First-principles data

crystal	case	functional	remark	initial-state Ga 1s binding-energy shift (relative to its element's mean in the defect-free film) [eV]	initial-state Ga 1s binding-energy shift (relative to the same atom without the defect) [eV]
amorphous InGaZnO4	Ga atom (bonded to 4 O; 2.86 Å from the defect) at interstitial H (charge +1; as a hydroxyl; nearest metals Ga at 2.5 Å, Ga at 2.6 Å, In at 2.6 Å, Ga at 2.9 Å and Zn at 3.1 Å)	r2SCAN	not checked against measurements; a learned potential made the glass; without the cell's charged background, about 0.2 eV higher per unit of positive charge; with the core hole its sign may differ	-0.26	0.09
amorphous Ga-Zn oxide (Ga:Zn = 1:1)	Ga atom (bonded to 5 O; 3.24 Å from the defect) at interstitial H (charge -1; as H on metal; nearest metals Ga at 1.6 Å, Zn at 2.4 Å, Ga at 3.0 Å, Ga at 3.2 Å and Zn at 3.3 Å)	r2SCAN	not checked against measurements; a learned potential made the glass; usually not the lowest form at this charge; without the cell's charged background, about 0.2 eV higher per unit of positive charge; with the core hole its sign may differ	-0.37	0.03
amorphous InGaZnO_x (In/Ga/Zn molar ratio 1/4/1)	Ga atom (neighbours O at 1.84, 1.93, 1.96 and 2.08 Å; H at 1.60 Å; nearest metal Ga at 2.86 Å; 1.6 Å from the defect) at interstitial H (charge -1; as H on metal; nearest metals Ga at 1.6 Å, Ga at 1.7 Å, Ga at 2.9 Å, Ga at 3.1 Å and Ga at 3.2 Å)	r2SCAN	not checked against measurements; a learned potential made the glass; usually not the lowest form at this charge; without the cell's charged background, about 0.2 eV higher per unit of positive charge; with the core hole its sign may differ	0.02	-0.09
amorphous In-Ga oxide (In:Ga = 1:1)	Ga atom (neighbours O at 1.90, 1.96, 1.99 and 2.17 Å; H at 1.67 Å; nearest metal Ga at 3.05 Å; 1.67 Å from the defect) at an O vacancy holding one H (charge +1; as H on metal; the missing O was bonded to 1 In and 2 Ga; nearest metals Ga at 1.8 Å, Ga at 2.2 Å, In at 2.5 Å, Ga at 2.8 Å and In at 3.6 Å)	r2SCAN	not checked against measurements; a learned potential made the glass; without the cell's charged background, about 0.2 eV higher per unit of positive charge; with the core hole its sign may differ	0.26	0.19
Ga$_2$O$_3$ with an amorphous structure	Ga atom (bonded to 5 O; 3.82 Å from the defect) at an O vacancy (charge +2; the missing O was bonded to 3 Ga; nearest metals Ga at 2.4 Å, Ga at 2.5 Å, Ga at 2.6 Å, Ga at 3.5 Å and Ga at 3.5 Å)	r2SCAN	not checked against measurements; a learned potential made the glass; includes a lasting rearrangement of the glass; without the cell's charged background, about 0.2 eV higher per unit of positive charge; with the core hole its sign may differ	-0.01	0.27
amorphous oxide of In and Ga in the atomic ratio 1:5	Ga atom (bonded to 5 O; 3.82 Å from the defect) at an O vacancy holding one H (charge -1; as H on metal; the missing O was bonded to 3 Ga; nearest metals Ga at 1.8 Å, Ga at 1.9 Å, Ga at 2.2 Å, Ga at 3.3 Å and Ga at 3.9 Å)	r2SCAN	not checked against measurements; a learned potential made the glass; metals trap two of the electrons, and in HSE06 such forms are almost never as stable as charge +1; without the cell's charged background, about 0.2 eV higher per unit of positive charge; with the core hole its sign may differ	-0.03	0.11
amorphous InGaZnO_x (In/Ga/Zn molar ratio 1/3/2)	Ga atom (with a share of the trapped electrons; neighbours O at 1.91, 1.92 and 1.95 Å; nearest metal Zn at 2.37 Å; 2.94 Å from the defect) at interstitial H (charge -1; as a hydroxyl; nearest metals Ga at 2.3 Å, Zn at 2.5 Å, Ga at 2.8 Å, Zn at 2.8 Å and Ga at 2.9 Å)	r2SCAN	not checked against measurements; a learned potential made the glass; metals trap two of the electrons, and in HSE06 such forms are almost never as stable as charge +1; without the cell's charged background, about 0.2 eV higher per unit of positive charge; with the core hole its sign may differ	-0.36	-0.49
amorphous Ga-Zn oxide (Ga:Zn = 5:1)	Ga atom (bonded to 5 O; 3.40 Å from the defect) at interstitial H (charge -1; as H on metal; nearest metals Ga at 1.7 Å, Ga at 2.0 Å, Ga at 2.2 Å, Ga at 2.7 Å and Ga at 2.9 Å)	r2SCAN	not checked against measurements; a learned potential made the glass; usually not the lowest form at this charge; without the cell's charged background, about 0.2 eV higher per unit of positive charge; with the core hole its sign may differ	-0.42	-0.01
amorphous In-Ga-Zn oxide (In:Ga:Zn = 2:3:1)	Ga atom (bonded to 4 O; 3.12 Å from the defect) at interstitial H (charge -1; as H on metal; nearest metals Zn at 1.6 Å, Ga at 2.6 Å, Ga at 2.7 Å, Ga at 3.1 Å and Ga at 3.1 Å)	r2SCAN	not checked against measurements; a learned potential made the glass; usually not the lowest form at this charge; without the cell's charged background, about 0.2 eV higher per unit of positive charge; with the core hole its sign may differ	-0.12	-0.14
amorphous In-Ga-Zn oxide (In:Ga:Zn = 2:2:1)	Ga atom (bonded to 6 O; 3.76 Å from the defect) at interstitial H (charge -1; as H on metal; nearest metals Zn at 1.9 Å, In at 1.9 Å, In at 2.1 Å, In at 3.2 Å and In at 3.3 Å)	r2SCAN	not checked against measurements; a learned potential made the glass; usually not the lowest form at this charge; without the cell's charged background, about 0.2 eV higher per unit of positive charge; with the core hole its sign may differ	-0.53	-0.20
amorphous InGaZnO_x (In/Ga/Zn molar ratio 1/2/1)	Ga atom (bonded to 4 O; 3.44 Å from the defect) at an O vacancy holding one H (charge -1; as H on metal; the missing O was bonded to 1 In, 2 Ga and 1 Zn; nearest metals Ga at 1.6 Å, In at 1.8 Å, Ga at 2.1 Å, Zn at 2.6 Å and Zn at 3.6 Å)	r2SCAN	not checked against measurements; a learned potential made the glass; metals trap two of the electrons, and in HSE06 such forms are almost never as stable as charge +1; without the cell's charged background, about 0.2 eV higher per unit of positive charge; with the core hole its sign may differ	-0.22	-0.11
amorphous InGaZnO_x (In/Ga/Zn molar ratio 1/3/6)	Ga atom (bonded to 4 O; 3.61 Å from the defect) at interstitial H (charge -1; as H on metal; nearest metals Zn at 1.6 Å, Zn at 1.7 Å, Zn at 2.7 Å, Zn at 3.0 Å and Zn at 3.0 Å)	r2SCAN	not checked against measurements; a learned potential made the glass; usually not the lowest form at this charge; without the cell's charged background, about 0.2 eV higher per unit of positive charge; with the core hole its sign may differ	-0.16	0.00